DFT results

Q: What does r2SCAN meta-GGA give for Pb3 Se2 Sn1 Te2 (space group P4/mmm) (ε_[110] = -0.75%, uniaxial)?
A: The energy relative to the unstrained cell is 0.734 meV/atom and the uniaxial stress, positive in tension is -0.970 GPa.

Task: estimate the r2SCAN meta-GGA result for the Pd-Pt-Ni compound PdPt<sub>4</sub>Ni<sub>3</sub> (space group I4/mmm) (biaxially strained by +1% in the (110) plane) (remark: doubtful).
Answer: energy relative to the unstrained cell 3.391 meV/atom and mean in-plane stress, positive in tension 3.869 GPa

Q: What does non-SCC DFTB (tight binding) give for coesite (SiO<sub>2</sub>) (ε<sub>biax</sub> = +2% in the (100) plane, all other strains zero)?
A: The energy relative to the unstrained cell is 7.862 meV/atom and the mean in-plane stress, positive in tension is 5.921 GPa.

Task: estimate the PET-MAD-S 1.6 (machine-learned potential) result for the Zr-Ir-Ni-Sn compound ZrIrNiSn (space group R3m) (uniaxial [11-20] strain of +2.4%, laterally clamped).
Answer: energy relative to the unstrained cell 5.538 meV/atom and uniaxial stress, positive in tension 4.522 GPa